Simulation summary

formula & theory & remark & result \\
\hline
Sn(100) on LiNbO3(11−20) (lithium niobate structure) & r2SCAN+rVV10 & this method failed a lab check: a work of adhesion's change between two substrates & separation work 0.37 J m⁻²; work of adhesion (lesser of the work of separation and twice the metal surface energy) 0.37 J m⁻²; wetting angle θ 112 degrees \\
cubic Pt(111)/monoclinic As$_{2}$Te$_{3}$(100) junction & r2SCAN+rVV10 & this method failed a lab check: work of separation & ideal work of separation (W$_{sep}$) 2.03 J m⁻² \\
cubic RuAl(100)/orthorhombic Sb$_{2}$Se$_{3}$(100) junction & r2SCAN+rVV10 & this method failed a lab check: work of separation & ideal work of separation (W$_{sep}$) 3.46 J m⁻² \\
monoclinic Cu$_{6}$Sn$_{5}$(100)/rhombohedral ScBO$_{3}$(10-14) junction & r2SCAN+rVV10 & this method failed a lab check: work of separation & ideal work of separation (W$_{sep}$) 0.65 J m⁻² \\
cubic NiAl(110)/triclinic In$_{4}$Sn$_{3}$O$_{12}$(001) junction & r2SCAN+rVV10 & this method failed a lab check: work of separation & ideal work of separation (W$_{sep}$) 2.11 J m⁻² \\
tetragonal YSi$_{2}$(103)/orthorhombic MoO$_{3}$(100) junction & r2SCAN+rVV10 & this method failed a lab check: work of separation & ideal work of separation (W$_{sep}$) 1.33 J m⁻² \\
orthorhombic ZnSb(010)/tetragonal BaCu$_{2}$O$_{2}$(112) junction & r2SCAN+rVV10 & - & ideal work of separation (W$_{sep}$) 1.41 J m⁻²; shortest distance across the interface 1.93 Å; interfacial dipole energy 0.47 eV \\
hexagonal Pt$_{2}$B(0001)/orthorhombic LaRh(010) junction & r2SCAN+rVV10 & - & ideal work of separation (W$_{sep}$) 3.05 J m⁻²; shortest distance across the interface 2.79 Å; work function difference (Pt$_{2}$B minus LaRh) 2.58 eV \\